Calculated properties

α-cristobalite SiO2(101) with a single-silanol surface concentration of 4.9 × 10¹⁴ cm⁻², reaction O-AlEt2* + N2H4 → O-AlEt(NHNH2)* + C2H6 (co-reactant's ligand exchange; following O-H* + AlEt3 → O-AlEt2* + C2H6; the grafted Al is bonded to one O and one OH of the surface), computational cell spanning 1.63 nm^2
functional: transition-state theory on rev-vdW-DF2//r2SCAN+rVV10
remark: r2SCAN+rVV10 missed its lab check on barriers
decadic logarithm of the unimolecular rate constant (s⁻¹) for reaction of the adsorbed complex at 100 °C: 4.3
decadic logarithm of the unimolecular rate constant (s⁻¹) for reaction of the adsorbed complex at 200 °C: 6.0
decadic logarithm of the unimolecular rate constant (s⁻¹) for reaction of the adsorbed complex at 300 °C: 7.1
decadic logarithm of the unimolecular rate constant (s⁻¹) for reaction of the adsorbed complex at 400 °C: 7.9